Simulation summary

MACE-MPA-0 (machine-learned potential) run on K2RuZnC6N6 (space group No. 225) finished: lowest zone-centre optic mode frequency (negative when imaginary) = -99.59 cm^-1
HSE06 run on LaPdSi (space group No. 187) finished: average volume per atom = 22.4 Å³/atom
r²SCAN run on Co8RhPt (space group P4/m) finished: average volume per atom = 11.8 Å³/atom
HISS run on ZnSiN2 (space group No. 122), +1% biaxial strain in the (110) plane finished: computed Eg (direct) = 5.510 eV, strain energy Es = 3.034 meV atom⁻¹, mean in-plane normal stress in the tension-positive convention = 4.771 GPa
HSE12+SOC run on YRu2GeSi (space group No. 107), +2% biaxial strain in the (001) plane finished: computed bandgap = 0.00 eV
TM run on Cs4Hg2PAs (space group No. 187) finished: DOS near EF (about ±0.2 eV) = 0.932 states/eV per atom
PET-MAD-S 1.6 (machine-learned potential) run on CaZn2SiGe (space group No. 63) finished: average volume per atom = 18.5 Å³/atom
GGA-PBEsol run on InB3P2Sb2 (space group No. 156) finished: c33 = 255.6 GPa, c44 = 54.00 GPa, ν (Hill average) = 0.255, empirically estimated Vickers hardness = 8.508 GPa, aggregate compressional wave velocity VP = 5.694 km/s, transverse sound velocity vt of the polycrystalline aggregate = 3.265 km/s